First-principles data

DFT-HSE06 gives B on N's site in BN [F-43m] (charge +3, spin 1/2, about C1 symmetry, nucleus: B with 3 N at 1.48 to 1.60 Å and 1 B at 1.67 Å, 1.67 Å from the atom with the most spin) (remark: this charge is never the stable one) a Voronoi atomic spin population ρ of 0.128 electrons, a s-projected spin magnetization within the atom's PAW sphere of 0.011 electrons and an atomic p spin population ρp (PAW sphere) of 0.082 electrons.

r2SCAN on HSE06 geometries predicts that a defect pair of Ga incorporated on the Zn sublattice and N incorporated on the O sublattice (Ga(Zn)–N(O)) in ZnO (charge +1, spin 1/2, about Cs symmetry, nucleus: Zn with 3 O at 1.96 to 1.99 Å and 1 N at 2.00 Å, 2.0 Å from the atom with the most spin, mean of 2 alike) (remark: the isotropic part lacks core polarization) has a ⁶⁷Zn Fermi contact parameter a of -18.4 MHz and a ⁶⁷Zn dipolar hyperfine coupling T (A∥ = a_iso + 2T) of 3.03 MHz.

ωB97M-V//ωB97X-D3(BJ) gives the gas-phase abstraction Cu(Me-amd) + NH2 → Cu(CH3NC(CH3)NCH2) + NH3 (Me-amd: N,N'-dimethylacetamidinate) a κ_Eckart (highest TS, 100 °C) of 1, a κ_Eckart (highest TS, 200 °C) of 1, a κ_Eckart (highest TS, 300 °C) of 1 and a κ_Eckart (highest TS, 400 °C) of 1.

PBEsol ΔSCF on r2SCAN+rVV10 geometries gives a C atom (in C8H22N2Si; bonded to 3 H and C; C-C 1.52 Å; one of 5 alike) of reacted SiH2(NHtBu)2 (turned into C8H23N2Si (with H from the slab, on Ru)) on Ru(0001) slab with H adatoms in threefold fcc sites at full monolayer coverage (surface coverage 0.63 nm⁻²) (remark: not checked against measurements; other products may be lower; the hole is probably overscreened in this small cell) a core-level C 1s binding-energy shift (relative to C bonded to 3 H and C in gaseous SiH2(NHtBu)2, after adding the adsorbate-free surface's work function) of 0.12 eV.

r2SCAN+rVV10 gives a Ge dangling bond back-bonded to three O atoms near the GeO2/Ge(001) interface (3.7 Å into the amorphous GeO2 from interface 2, total charge 0, reaction: Ge-H + NH3 → Ge-NH2 + H2) (remark: one path at one site in one model; the bonds that change differ from those named; more than one step, with one saddle converged; not checked against measurements) an ETS − EIS of 1.25 eV.

DFT-r2SCAN gives a defect pair of W incorporated on the Hf sublattice and a H interstitial defect (W(Hf)–H(i)) in monoclinic HfO2 [P21/c, #14] (overall spin moment 2 μB when the defect charge is +1, 1 μB when it is 0, metastable arrangement when it is +1) (remark: the spin is unsure; a lower electronic state was found; one vibration describes it poorly; such values missed their lab check) a Huang-Rhys parameter for charge state +1, from the relaxed geometry of charge state 0 of 26, an accepting-mode phonon energy ħΩ for charge state +1, along the +1/0 configuration coordinate of 98 meV and an accepting-mode phonon energy ħΩ for charge state 0, along the +1/0 configuration coordinate of 84 meV.

r2SCAN on r2SCAN+rVV10 geometries gives a Zr atom (in C6H18N3Zr; bonded to 3 N, and to F and O of the surface) of reacted Zr(NMe2)4 (split into C6H18FN3Zr (with F from the slab, on O and Si) and C2H6N (on Si)) on SiO2(101) (α-cristobalite, 4.9 F nm⁻²) (surface coverage 0.61 nm⁻²) (remark: other products may be lower) an initial-state Bader charge of Zr (no core hole) of 2.43 e, an atoms-in-molecules (AIM) charge on Zr with the core vacancy present and its charge counted of 2.38 e and a core-hole-induced increase in the adsorbate's Bader electron count (overestimates CT) of 0.22.

r2SCAN+rVV10 gives zb-ZnS:Mg with Mg on 41.7% of cation sites (unstressed, disorder represented by a single Zn28Mg20S48 quasirandom cell) (remark: not checked against measurements) an a-axis lattice constant of 5.485 angstrom.

DFT-PBEsol predicts that Ca and Ti co-doped wurtzite AlN (8.33% and 8.33% of cation sites, respectively) (Al40Ca4Ti4N48 SQS (one configuration), (0001) film strained biaxially by +2%, homogeneous +P to -P or reverse switching through the layered hexagonal structure) (remark: the same calculation in r2SCAN+rVV10 missed its lab check; real films switch at far lower fields) has an intrinsic coercive field from the maximum slope of the switching path, forward of 20.2 MV/cm and an Ec (intrinsic, max. path slope, backward) of 18.9 MV/cm.

DFT-r2SCAN gives an O atom (bonded to 1 In, 1 Ga and 2 Zn; 3.31 Å from the defect) at interstitial H (charge -1; as a hydroxyl; nearest metals Ga at 2.5 Å, In at 2.7 Å, In at 3.0 Å, Ga at 3.1 Å and Zn at 3.1 Å) in amorphous In-Ga-Zn oxide (In:Ga:Zn = 1:2:1) (remark: not checked against measurements; a learned potential made the glass; it may ionize in a larger cell; metals trap two of the electrons, and in HSE06 such forms are almost never as stable as charge +1; without the cell's charged background, about 0.2 eV higher per unit of positive charge; with the core hole its sign may differ) an O 1s XPS binding energy shift (initial-state approximation) referenced to the mean of all O sites in the defect-free film of 0.14 eV and an O 1s binding energy shift in the initial-state approximation, relative to the same atom without the defect of -0.05 eV.

r2SCAN with a full core hole gives an O atom (of a hydroxyl; neighbours Ga at 1.88 Å (which has 5 O), Ga at 1.88 Å (4 O); H at 0.971 Å; 0.97 Å from the defect) at interstitial H (charge +1; as a hydroxyl; nearest metals Ga at 2.4 Å, Ga at 2.5 Å, Ga at 2.7 Å, Ga at 2.7 Å and In at 3.5 Å) in amorphous indium-gallium oxide (1:5 In:Ga) (remark: such values missed their lab check; a learned potential made the glass; includes a lasting rearrangement of the glass) a defect-induced shift of the same atom's O K-edge onset of 2.74 eV and a shift in the center of gravity of the O K-edge absorption relative to the same atom without the defect of 1.09 eV.

DFT-r2SCAN gives near-interface As vacancy in Al2O3/In0.5Ga0.5As(110) (9.1 Å into the In0.5Ga0.5As from interface 2, the lower (110) face of In0.5Ga0.5As against Al2O3, at a site bonded to 2 Ga + 2 In, Fermi level at the VBM of In0.5Ga0.5As, against grey As) (remark: one site in one model; the defect moves or rebonds away from this site; not checked against measurements) a defect formation energy E_f for q = -3 of 5.02 eV.